First-principles data

| Formula | Case | Method | Remark | Result |
|---|---|---|---|---|
| amorphous InGaZnO<sub>4</sub> | O atom (bonded to 1 In, 1 Ga and 1 Zn; 2.68 Å from the defect) at interstitial H (charge +1; as a hydroxyl; nearest metals Ga at 2.5 Å, Ga at 2.5 Å, In at 2.8 Å, In at 2.8 Å and Ga at 3.2 Å) | r²SCAN | not checked against measurements; a learned potential made the glass; includes a lasting rearrangement of the glass; without the cell's charged background, about 0.2 eV higher per unit of positive charge; with the core hole its sign may differ | ΔE<sub>B</sub>(O 1s, initial state) with respect to the pristine-film O average -0.39 eV; defect-induced initial-state shift in the O 1s binding energy of the same atom -0.23 eV |
| rutile O<sub>2</sub>Ti | iridium-on-titanium substitution (Ir<sub>Ti</sub>), charge +1, spin 1, about D2h symmetry, nucleus: Ir with 6 O at 1.91 to 1.97 Å, part of the defect and with the most spin | DD-PBE0 on HSE06 geometries | transition-metal guests' couplings missed their lab check; the orbital term is left out, and may be large; the isotropic part lacks core polarization | anisotropic ¹⁹³Ir hyperfine constant b (A∥ = a + 2b) 9.94 MHz |